We ran r²SCAN ΔSCF on r²SCAN+rVV10 geometries on a surface O atom (bonded to 2 La, and to Hf of the adsorbate; 0.2 Å below the adsorbate-free surface's top heavy atom) beside the adsorbed product of the step O-H* + Hf(NEtMe)4 → O-Hf(NEtMe)3* + HNEtMe on hydroxylated hexagonal La₂O₃(0001) (10.0 OH/nm²) (coverage 0.83 × 10¹⁴ cm⁻²) (remark: its lab check passed, but had no case like this; one of several forms of this termination; the surface is metastable, as it has a lower form; the substrate's O line converged slowly; the product may have lower forms; a little less sure, as it converged slowly) and found that its XPS chemical shift of O 1s from the substrate component is 0.64 eV and its core-hole screening contribution to the O 1s BE shift relative to the substrate signal is 0.28 eV.